r2SCAN + one-dimensional multiphonon theory with HSE06 coupling gives Sc on Al's site next to interstitial H in wurtzite AlN (P63mc) (net spin 0 μB at charge +1 and 1 μB at charge 0, in a metastable form at charge +1) (remark: one charge is never the lowest (negative U); one vibration describes it poorly; depends on where the coupling is taken; such values missed their lab check badly, and real capture can be far faster) a hole trapping cross-section at 300 K, direct multiphonon mechanism, trap charge 0 before capture of 3.2e-15 cm². HSE06 + one-dimensional multiphonon theory gives the (Si(Hf)–C(O)) defect complex in monoclinic hafnium(IV) oxide (O site in a shell of 3 Hf, mean radius 2.08 Å, charge states +3 and +2 with net moments of 1 μB and 0 μB respectively) (remark: it has rearranged away from the named sites; other routes probably dominate; such values missed their lab check badly, and real capture can be far faster) a direct NMP electron capture cross section, 300 K, charge state +3 of 5.6e-19 cm², a direct NMP electron capture cross section, 150 K, charge state +3 of 1.1e-19 cm², a direct NMP electron capture cross section, 450 K, charge state +3 of 3.8e-18 cm², an electron capture coefficient Cn at 300 K by direct multiphonon capture, initial charge state +3 of 5.2e-12 cm³/s and a thermal activation energy of σn near 300 K, electron capture at q = +3 of 0.10 eV. HSE06 + one-dimensional multiphonon theory gives an Ag(Si) center in zinc blende SiGe (atomically ordered alloy, net magnetization 2 μB/cell (q = -1), 1 μB/cell (q = -2)) (remark: the spin is unsure; from an extrapolated curve; such values missed their lab check badly, and real capture can be far faster) a direct NMP electron capture cross section, 300 K, charge state -1 of 2.5e-18 cm², a direct NMP electron capture cross section, 150 K, charge state -1 of 5.8e-19 cm², a direct NMP electron capture cross section, 450 K, charge state -1 of 4.3e-18 cm², an electron capture coefficient Cn at 300 K by direct multiphonon capture, initial charge state -1 of 5.1e-11 cm³/s and a thermal activation energy of σn near 300 K, electron capture at q = -1 of 0.04 eV. HSE06 + one-dimensional multiphonon theory predicts that a Zn(Ti) center in anatase titanium(IV) oxide (overall spin moment 2 μB when the defect charge is +2, 1 μB when it is +1) (remark: the same atoms are lower as another defect; the carrier changes its orbital on the way; the host also self-traps holes; from an extrapolated curve; such values missed their lab check badly, and real capture can be far faster) has a hole trapping cross-section at 300 K, direct multiphonon mechanism, trap charge +1 before capture of 1.7e-16 cm², a hole trapping cross-section at 150 K, direct multiphonon mechanism, trap charge +1 before capture of 6.1e-17 cm², a hole trapping cross-section at 450 K, direct multiphonon mechanism, trap charge +1 before capture of 3.1e-16 cm², a hole capture coefficient Cp at 300 K by direct multiphonon capture, initial charge state +1 of 1.6e-09 cm³/s and an activation energy of the hole capture cross section near 300 K for charge state +1 of 0.04 eV. r2SCAN + one-dimensional multiphonon theory with HSE06 coupling gives a Pd(Cd) center in cadmium(II) telluride (overall spin moment 2 μB when the defect charge is 0, 1 μB when it is -1) (remark: from an extrapolated curve; other routes probably dominate; such values missed their lab check badly, and real capture can be far faster) a direct NMP electron capture cross section, 300 K, charge state 0 of 2.5e-22 cm² and a hole trapping cross-section at 300 K, direct multiphonon mechanism, trap charge -1 before capture of 2.2e-19 cm². DD-r2SCAN + one-dimensional multiphonon theory with HSE06 coupling gives a Cu(Ga) center in CuAu-I ordered InGaAs2 (overall spin moment 1 μB when the defect charge is -1, 0 μB when it is -2) (remark: other routes probably dominate; such values missed their lab check badly, and real capture can be far faster) a direct NMP electron capture cross section, 300 K, charge state -1 of 1.1e-19 cm². r2SCAN + one-dimensional multiphonon theory with HSE06 coupling gives a N(O) center in A-lanthanum sesquioxide (overall spin moment 2 μB when the defect charge is +3, 1 μB when it is +2) (remark: one charge is never the lowest (negative U); the host also self-traps holes; such values missed their lab check badly, and real capture can be far faster) a hole trapping cross-section at 300 K, direct multiphonon mechanism, trap charge +2 before capture of 4.5e-18 cm². HISS + one-dimensional multiphonon theory with HSE06 coupling gives Al on Ti's site in tetragonal SrTiO3 (I4/mcm) (net spin 2 μB at charge +1 and 1 μB at charge 0) (remark: one charge is never the lowest (negative U); depends on the cell's size; may include a distortion of the host itself; from an extrapolated curve; other routes probably dominate; such values missed their lab check badly, and real capture can be far faster) a direct NMP electron capture cross section, 300 K, charge state +1 of 1.1e-22 cm². DD-r2SCAN + one-dimensional multiphonon theory with HSE06 coupling predicts that the (H(i)–In(Ga)) defect complex in gallium mononitride (total magnetization (μB): 1 for q = 0, 0 for q = -1, metastable minimum for q = 0) (remark: one charge is never the lowest (negative U); the pair isn't bound at some charges; such values missed their lab check badly, and real capture can be far faster) has a direct NMP electron capture cross section, 300 K, charge state 0 of 1.2e-14 cm². HSE06 + one-dimensional multiphonon theory gives the (Sb(Si)–Bi(Si)) defect complex in elemental silicon (overall spin moment 1 μB when the defect charge is +1, 0 μB when it is 0) (remark: it has rearranged away from the named sites; the pair isn't bound at some charges; one vibration describes it poorly; from an extrapolated curve; near or past the s-wave limit, so it only shows fast capture; such values missed their lab check badly, and real capture can be far faster) a direct NMP electron capture cross section, 300 K, charge state +1 of 3.9e-12 cm², a direct NMP electron capture cross section, 150 K, charge state +1 of 1.1e-11 cm², a direct NMP electron capture cross section, 450 K, charge state +1 of 2.1e-12 cm², an electron capture coefficient Cn at 300 K by direct multiphonon capture, initial charge state +1 of 8e-05 cm³/s and a thermal activation energy of σn near 300 K, electron capture at q = +1 of -0.04 eV. HSE06 + one-dimensional multiphonon theory predicts that the (C(i)–S(C)) defect complex in 4H-carborundum (P6_3mc) (at the h site of C, total magnetic moment 1 μ_B for q = +1 and 0 μ_B for q = 0, metastable configuration for q = +1) (remark: it has rearranged away from the named sites; such values missed their lab check badly, and real capture can be far faster) has a hole trapping cross-section at 300 K, direct multiphonon mechanism, trap charge 0 before capture of 5.8e-16 cm², a hole trapping cross-section at 150 K, direct multiphonon mechanism, trap charge 0 before capture of 7.3e-16 cm², a hole trapping cross-section at 450 K, direct multiphonon mechanism, trap charge 0 before capture of 5.4e-16 cm², a hole capture coefficient Cp at 300 K by direct multiphonon capture, initial charge state 0 of 5.3e-09 cm³/s and an activation energy of the hole capture cross section near 300 K for charge state 0 of -0.01 eV. r2SCAN + one-dimensional multiphonon theory with HSE06 coupling predicts that a Ge(Zn) center in zinc telluride (overall spin moment 0 μB when the defect charge is +2, 1 μB when it is +1) (remark: other routes probably dominate; depends on where the coupling is taken; such values missed their lab check badly, and real capture can be far faster) has a hole trapping cross-section at 300 K, direct multiphonon mechanism, trap charge +1 before capture of 1.8e-19 cm².